Task: estimate the PBEsol ΔSCF on r2SCAN+rVV10 geometries result for a C atom (bonded to 3 H and C; C-C 1.50 Å) of intact adsorbed acetylacetone (enol) on adsorbate-free Rh (111) facet (coverage 1.01 per nm²) (remark: its lab check passed, but had no case like this).
Answer: core-level C 1s binding energy (from the Fermi level, calibrated to one measured line) 284.40 eV

Q: What does DFT (r2SCAN) give for the Be_{Al} defect in alpha-Al₂O₃ (charge +1, C1 but nearly C3 symmetry, local vibrational mode: the 2nd highest of 2) (remark: may lie within the host's longitudinal optical band)?
A: The share of the mode's kinetic energy (on the defect's Be) is 0.53, the share of the mode's kinetic energy (on an O 1.60 Å from the defect's Be) is 0.13, the share of the mode's kinetic energy (on an O 1.59 Å from the defect's Be, the higher in share of 2 such) is 0.05, the share of the mode's kinetic energy (on an O 1.59 Å from the defect's Be, the lower in share of 2 such) is 0.04 and the angle of the motion from the c axis (for the defect's Be) is 88 degrees.

Task: estimate the DFT (r2SCAN) result for the (Al_{Ga}–Sn_{In}) defect complex in GaInO₄Zn [No. 10] (Ga and Zn ordered in rows, charge +1, on the In site with 6 O at 2.17 to 2.23 Å, atom: Sn with 6 O at 2.08 to 2.14 Å, part of the defect).
Answer: Bader charge of Sn (ground state) 2.49 e

Task: estimate the CCSD(T)//ωB97X-D3(BJ) result for the gas-phase EI fragmentation pathway TaBr₂ + e⁻ → TaBr + Br⁺ + 2e⁻ (remark: not checked against measurements; includes a large, rough spin-orbit shift; a ground state's spin is unsure).
Answer: thermochemical threshold energy at 0 K 16.05 eV

Q: What does RPBE//r2SCAN+rVV10 give for the reaction Zr* + 4 F* + 3 Al(CH3)3(g) → Zr vacancy + ZrF(CH3)3(g) + 3 AlF(CH3)2(g) at a top Zr atom (originally bonded to 6 F) on beta-ZrF₄ (1̄11) (1.80 nm² cell) (remark: r2SCAN+rVV10 missed its lab check on which materials etch)?
A: The overall reaction energy per atom removed is 1.59 eV.

Task: estimate the optB88-vdW//rev-vdW-DF2 result for the elementary step *CH₂NH₂ → *CH₂NH + *H on the Si/Ti-terminated (131) facet of TiSi₂ (C54 structure, a < b < c) (remark: the same calculation in rev-vdW-DF2 missed its lab check).
Answer: activation barrier from the adsorbed reactant 0.96 eV

Task: estimate the PBE0-D3(BJ)/SMD//B3LYP-D4 result for the aqueous cleavage of the Ge-O bond of GeF3-OGe(OH)3 (a cluster model of GeO2) by HCl (3 further explicit waters, etchant at 1 mol/L, its parts already together, associative path) (remark: this method missed its lab check).
Answer: Gibbs energy barrier at 25 °C (largest rise from the reactants or any minimum reached first) 22.9 kJ/mol and log10 of the Eyring rate per bond in s⁻¹ (25 °C, 1 mol/L of preassociated etchant) 8.8

Task: estimate the scalar-relativistic r2SCAN result for an isolated pair of neutral Ar and Sb atoms (lowest electronic state found, the interaction energy over the bare nuclei's repulsion) (remark: not checked against measurements).
Answer: screening function (2 Å apart) 0.000699, screening function (2.2 Å apart) 0.000465, screening function (2.4 Å apart) 0.000362, screening function (2.6 Å apart) 0.000224, screening function (2.8 Å apart) 0.000134 and screening function (3 Å apart) 7.78e-05

Task: estimate the HSE06 (partly with r2SCAN force constants) + T-matrix and Boltzmann transport result for As on Ga's site in zinc-blende GaP [F-43m] (neutral) (remark: the same calculation in r2SCAN missed its lab check; from a small supercell, whose images affect the defect strongly; the force constants are rough).
Answer: lattice thermal conductivity at 300 K (1e17 defects/cm³) 109 W/(m K), lattice thermal conductivity at 300 K (1e18 defects/cm³) 90.0 W/(m K), lattice thermal conductivity at 300 K (1e19 defects/cm³) 56.5 W/(m K), lattice thermal conductivity at 300 K (1e20 defects/cm³) 27.8 W/(m K) and lattice thermal conductivity at 300 K (1e21 defects/cm³) 9.68 W/(m K)

Task: estimate the DFT (r2SCAN) result for the Fᵢ defect in Al₃Nb [No. 139] (most stable site, F next to 2 Al and 1 Nb, F taken from F2 gas) (remark: not checked against measurements).
Answer: solution energy (without zero-point energy) -0.70 eV and solution energy (with zero-point energy) -0.66 eV

Q: What does HISS give for F on C's site next to a vacancy of Si in 4H-SiC [P63mc] (on the hexagonal site of C and the quasi-cubic site of Si, net spin 1 μB at charge 0 and 0 μB at charge -1) (remark: this method missed its lab check)?
A: The transition level above valence band (0/-1) is 2.40 eV and the transition level below conduction band (0/-1) is 1.28 eV.

Q: What does DFT (r2SCAN) give for an O vacancy in amorphous In-Ga-Zn oxide (In:Ga:Zn = 2:3:1) (mean over O sites bonded to 2 In + 1 Ga + 1 Zn) (remark: a learned potential made the glass; not checked against measurements)?
A: The energy relative to the average O site (charge +2) is -0.21 eV.